ωB97M-V/SMD//B3LYP-D4 predicts that the reaction in which HF$_2$⁻, accompanied by NH$_4$⁺, splits the Si–N bond of the silicon nitride model fragment Si(NH$_2$)(OH)$_2$-N(SiH$_3$)$_2$ in an aqueous medium (explicit solvation by 3 extra waters, 1 molar etchant in preassociated form, associative channel) (remark: this method missed its lab check) has a Gibbs free energy change for forming the third intermediate (adduct) from the isolated reactants at 25 °C of -14.3 kJ mol⁻¹, a relative Gibbs energy of TS4 (Si-N bond breaking, 25 °C, separated reactants set to zero) of -7.3 kJ mol⁻¹ and a relative Gibbs energy of the post-reaction complex (25 °C, separated reactants as zero) of -48.3 kJ mol⁻¹.
ωB97X-D3(BJ) (ωB97X-V for some structures) predicts that the gas-phase proton-transfer reaction RuO(NH$_2$)$_2$F$_2$ + NH$_3$ → RuO(NH$_2$)$_3$F + HF has an entropy of activation at 298 K with respect to the free reactants (singlet channel, 1 bar standard state) of -158.2 J/(mol K) and a zero-point vibrational energy contribution to the enthalpy of activation from separated reactants along the singlet path of 2.2 kJ mol⁻¹.